DFT results

Q: What does ωB97M-V//r2SCAN+rVV10 give for EtOH adsorbed on bare amorphous HfO2 (coverage 0.84 per nm², reacted: split into C2H5O (on Hf) and H (on O), 1 O-H bond opened) (remark: not checked against measurements; one small patch, and a learned potential made the glass; other products may be lower)?
A: The reactive chemisorption energy, gas-phase reference (negative = exothermic) is -2.11 eV.

Q: What does PBEsol ΔSCF on r2SCAN+rVV10 geometries give for a Ta atom (bonded to 5 F, and to O of the surface) of intact adsorbed TaF5 on Si(100)-(2×1) with every dimer capped by one OH and one H, the OH groups aligned on one side of the row (coverage 0.85 × 10¹⁴ cm⁻²) (remark: its lab check passed, but had no case like this; the surface is metastable, as it has a lower form; its calibration, in a metal, may not carry over; less sure, as electrons probably drifted into a level that the hole pulls down; less sure for a transition metal in a compound)?
A: The Ta 4f7/2 binding energy (referenced to the vacuum level of the adsorbate-free surface, calibrated to one measured line) is 31.55 eV.

Q: What does RPBE on rescaled r2SCAN geometries give for I hopping between interstitial positions in TiSi2 in Fddd, No. 70 (in its equilibrium configuration I kicks out a host Si atom and occupies its site) (remark: not checked against measurements; the small cell strains the interstitial, raising its energy; the small cell strains the saddle, raising its energy; one hop wasn't confirmed by a DFT saddle, so a barrier may be higher)?
A: The migration barrier for 3D diffusion without ZPE correction is 2.92 eV and the energy barrier to diffusion in 3D with zero-point vibrational energy from r2SCAN is 2.91 eV.

Q: What does r2SCAN ΔSCF on r2SCAN+rVV10 geometries give for a surface Zn atom (bonded to 3 O, and to N of the adsorbate; 1.2 Å below the adsorbate-free surface's top heavy atom) beside the adsorbed product of the step O-SnMe(NMe2)2* + H2O → O-SnMe(NMe2)(OH)* + HNMe2 (earlier: SnMe(NMe2)3 binds at O-H and loses NMe2 as HNMe2) on hydroxyl-covered wurtzite-type ZnO(0001) bearing 5.6 bridge-bonded OH groups per square nanometer (coverage 0.92 × 10¹⁴ cm⁻²) (remark: its lab check passed, but had no case like this; the slab has an unscreened polarization field; the slab's own field lowers the top's lines by roughly 0.2 eV against the substrate's; its calibration, in a metal, may not carry over; the product may have lower forms)?
A: The Zn 2p3/2 binding energy (referenced to the vacuum level of the adsorbate-free surface, calibrated to one measured line) is 1024.32 eV.